First-principles data

GeSi<sub>2</sub>C<sub>2</sub>Sn [P3m1]; rVV10; unit-cell parameter a 3.120 Å; c 11.40 Å; ρ 4.689 g/cm^3; mean nearest-neighbour distance 2.069 Å
ZrCr<sub>2</sub>Nb<sub>2</sub>N<sub>5</sub> [Imm2]; DFT (PBE) (remark: not the ground state); mean atomic volume 10.4 Å³ per atom
La2GaInO6 [P4/mmm]; MACE-MPA-0 (machine-learned potential); E<sub>form</sub> -2.55 eV per atom
Ga<sub>2</sub>NP [P3m1]; MACE-MPA-0 (machine-learned potential) (remark: without LO-TO splitting); highest Γ-point phonon frequency 383 cm^-1
YAlO3 [I4/mcm]; DFT (PBEsol) (remark: doubtful); harmonic mean of the directional hole effective masses 0.969 m₀
ZnSnO<sub>3</sub> [Cm]; MACE-MPA-0 (machine-learned potential); bulk modulus 98 GPa
W<sub>3</sub>S<sub>5</sub>Se, ultrathin sheet, +1.5% uniaxial strain along the shortest lattice vector; DFT (PBEsol) (remark: doubtful); conduction band minimum below the vacuum level 3.70 eV
α-Si3N4 [P31c], at 1.5 GPa; DFT (PBE); unit-cell parameter a 7.816 Å; c 5.666 Å; ρ 3.108 g/cm^3; mean nearest-neighbour distance 1.742 Å; shortest Si–neighbor distance in the first coordination shell 1.735 Å; longest Si bond length in the first coordination shell 1.763 Å [expt.: Si3N4 (α, P31c) at ambient pressure: a = 7.748, c = 5.617 Å (polycrystal, X-ray diffraction), density 3.2 g/cm³ (300 K)]